Simulation summary

Within r2SCAN+rVV10, a sheet of CaThBr6 (Pmma) (1L) (remark: doubtful: a label or description may not fit the structure that was computed) is found to have a theoretical smallest direct gap of 2.631 eV.
Within HSE06, TiWAg3Al3 (Pmmm) is found to have a density of states within about 0.4 eV of the Fermi level of 0.510 states/eV per atom.
Within HSE06, a neutral In-on-Ca antisite in Ca2Cu3InGa4 (P-4m2) (30 atoms per supercell, pure elements as reference) (remark: doubtful: it includes the strain energy of another functional's geometry) is found to have a formation energy of 2.20 eV.
Pt8Au (Immm) was studied in PET-OMAD-S (machine-learned potential), where its bulk modulus equals 248 GPa.
Within rVV10, a Sb substitutional on Se in H2VSeO5 (P-1) (substitution level 1/4) is found to have a net spin moment of the cell of 3 μB and a largest spin moment on one atom of 0.724 μB.
Within r2SCAN, a Zn substitutional on Si in D03 trimanganese silicide (substitution level 1/8) (remark: doubtful: the cells may be in different spin or electronic states, so their differences needn't come from the stated change) is found to have a density of states within about 0.4 eV of the Fermi level of 0.544 states/eV per atom, a spin polarisation near the Fermi level of 93.93 %, a net spin moment of the cell of 6 μB and a largest spin moment on one atom of 3.319 μB.
Within r2SCAN+D3(BJ), a sheet of Hf3ZrS2Se6 (Pm) (1L) is found to have a cleavage energy of 0.34 J/m².
Within LDA, tungsten diarsenide (WAs2) (C2/m) is found to have a density of states within about 0.4 eV of the Fermi level of 0.416 states/eV per atom.